Computed values

At the rev-vdW-DF2 level, the reaction Al(EtCp)(CH3)* → Al(CH3)* + (EtCp)* on Al/Ir-terminated IrAl(110) (remark: this method missed its lab check) shows an intrinsic activation energy of the surface step, from the adsorbed reactant of 0.31 eV. According to r2SCAN+rVV10//rev-vdW-DF2, splitting of chemisorbed CH3OH into adsorbed CH3O and a hydrogen adatom on Si-terminated NiSi2(111) (remark: the same calculation in rev-vdW-DF2 missed its lab check) has an intrinsic activation energy of the surface step, from the adsorbed reactant of 0.47 eV and a transition-state energy relative to the gas-phase reactant of -0.12 eV. At the optB88-vdW//rev-vdW-DF2 level, Nb(N(CH3)2)* → Nb* + N(CH3)2* on the Si-terminated NbSi2(10-12) surface (remark: the same calculation in rev-vdW-DF2 missed its lab check) shows an intrinsic activation energy of the surface step, from the adsorbed reactant of 1.05 eV. According to rev-vdW-DF2, the reaction Ru(C6H6)(chd)* → Ru(C6H6)* + chd* on Ru(0001) precovered with 1.3 chd per nm² (1.59 nm² cell, chd: 1,3-cyclohexadiene) (remark: this method missed its lab check on clean surfaces' barriers; the search may have missed a lower arrangement of the layer; only an estimate, as no saddle converged) has an intrinsic activation energy of the surface step, from the adsorbed reactant of 3.47 eV and a transition-state energy relative to the gas-phase reactant of 2.24 eV. At the RPBE//rev-vdW-DF2 level, SiFI* → SiF* + I* on the Ni/Si-terminated NiSi(010) surface (lattice parameters b < a < c) shows an intrinsic activation energy of the surface step, from the adsorbed reactant of 0.26 eV. At the RPBE//rev-vdW-DF2 level, the reaction Zr(N(CH3)2)2(Cp)* → Zr(N(CH3)2)2* + (Cp)* on Si-terminated ZrSi2(021) (axes c < a < b) (remark: the saddle has no imaginary mode on a rigid slab; the barrier may be far too high, as the path may not begin at the reactant's lowest pose; DFT didn't follow the whole path) shows an intrinsic activation energy of the surface step, from the adsorbed reactant of 1.57 eV. At the RPBE//rev-vdW-DF2 level, the decomposition of chemisorbed or physisorbed Al(C2H5)2F to surface-bound Al(C2H5)2 and F on Al/Co-terminated CoAl(110) (remark: further bonds break past the saddle) shows an intrinsic activation energy of the surface step, from the adsorbed reactant of 0.66 eV and a transition-state energy relative to the gas-phase reactant of 0.12 eV. According to rev-vdW-DF2, the BBB* ⟶ B2* + B* dissociation on the mixed Ru/Si-terminated (110) facet of RuSi (CsCl type) (remark: this method missed its lab check; the surface itself rearranges; the saddle has no imaginary mode on a rigid slab) has an intrinsic activation energy of the surface step, from the adsorbed reactant of 1.24 eV. According to RPBE//rev-vdW-DF2, the reaction MoH(Cp)* → Mo(Cp)* + H* on Mo(111) has an intrinsic activation energy of the surface step, from the adsorbed reactant of 0.13 eV. At the rev-vdW-DF2 level, SiH2I(ads) → SiH2(ads) + I(ads) on Si-terminated C54-phase TiSi2(111) (remark: this method missed its lab check) shows an intrinsic activation energy of the surface step, from the adsorbed reactant of 0.07 eV. At the optB88-vdW//rev-vdW-DF2 level, the reaction chain-C6* → CCCC* + C2* on Si-terminated MnP-type RhSi(011) (axes b < a < c) (chain-C6: a chain of bare carbon atoms) (remark: the same calculation in rev-vdW-DF2 missed its lab check) shows an intrinsic activation energy of the surface step, from the adsorbed reactant of 1.68 eV. According to RPBE//rev-vdW-DF2, the elementary step Al(CH3CH(CH2)CH3)Br* → Br* + Al(CH3CH(CH2)CH3)* on the Al/Sc termination of Al3Sc(111) has an intrinsic activation energy of the surface step, from the adsorbed reactant of 0.10 eV. At the r2SCAN+rVV10//rev-vdW-DF2 level, breakdown of CCHC already adsorbed on nickel (111) into CHC* and adsorbed C (remark: the same calculation in rev-vdW-DF2 missed its lab check) shows an intrinsic activation energy of the surface step, from the adsorbed reactant of 1.19 eV. According to RPBE//rev-vdW-DF2, the reaction BHCl2* → BHCl* + Cl* on Co(0001) has an intrinsic activation energy of the surface step, from the adsorbed reactant of 0.16 eV and a transition-state energy relative to the gas-phase reactant of -0.39 eV. According to optB88-vdW//rev-vdW-DF2, splitting of chemisorbed SiBr2Cl2 into adsorbed SiBr2Cl and a chlorine adatom on Si-terminated Mo5Si3(110) (remark: the same calculation in rev-vdW-DF2 missed its lab check) has an intrinsic activation energy of the surface step, from the adsorbed reactant of 0.51 eV and a transition-state energy relative to the gas-phase reactant of -0.08 eV. At the RPBE//rev-vdW-DF2 level, the reaction Rh(C2H4)2(Cp)* → Rh(cyclo[CCHCHCHCH])(C2H4)2* + H* on Rh(111) precovered with 5.1 H per nm² (slab cell with a surface area of 1.57 nm²) (remark: the reactant is unbound in this method, so this means little) shows an intrinsic activation energy of the surface step, from the adsorbed reactant of 0.47 eV.